HSE predicts that an unsaturated bond on a Ga atom bonded to three As atoms, close to the interface of Al2O3 on In0.5Ga0.5As(110) (1.1 Å into the In0.5Ga0.5As from interface 1, its upper (110) face against Al2O3) (remark: one site in one model; this method missed its lab check) has an isotropic Ga-69 hyperfine coupling of the atom with the most spin (charge state 0) of 1129.7 MHz. HSE gives near-interface O vacancy in Al2O3/GaN(0001) (in a-Al2O3, 1.1 Å from interface 1 with the Ga face (0001) of GaN, bonded to 2 Al and 1 Ga) (remark: one site in one model; this method missed its lab check) an isotropic Ga-69 hyperfine coupling of the atom with the most spin (charge state +1) of 2360.9 MHz. HSE gives V_O near the a-Al2O3/a-InGa3Zn2O8 interface (mixed Al/Ga coordination (2 Al, 1 Ga), 1.9 Å inside a-Al2O3 from interface 1) (remark: one site in one model; this method missed its lab check) an isotropic Ga-69 hyperfine coupling of the atom with the most spin (charge state +1) of 3218.0 MHz. HSE predicts that an O vacancy near the interface of amorphous SiO2 on amorphous InGaZnO4 (model 2) (3.2 Å into the amorphous InGaZnO4 from interface 1, at a site bonded to 2 Ga + 1 Zn) (remark: one site in one model; this method missed its lab check) has an isotropic Ga-69 hyperfine coupling of the atom with the most spin (charge state +1) of 3311.0 MHz. HSE gives V_N near the interface of coherently strained Al0.25Ga0.75N on GaN(0001) (6.1 Å deep in Al0.25Ga0.75N, from interface 1 (Ga-polar (0001) GaN against Al0.25Ga0.75N), coordinated by 1 Al and 3 Ga) (remark: one site in one model; this method missed its lab check) an isotropic Ga-69 hyperfine coupling of the atom with the most spin (charge state 0) of 1294.4 MHz. HSE gives H_i near the Si3N4/Al0.25Ga0.75N interfaces (polar faces of Al0.25Ga0.75N) (1.2 Å into the Al0.25Ga0.75N from interface 1, the metal face, (0001), of Al0.25Ga0.75N against Si3N4, bonded to 1 N at charge +1, bonded to 2 Al + 1 Ga at charge -1) (remark: one site in one model; the H stays a proton, with its electrons on the stack's own atoms; this method missed its lab check) an isotropic Ga-69 hyperfine coupling of the atom with the most spin (charge state 0) of 1388.6 MHz.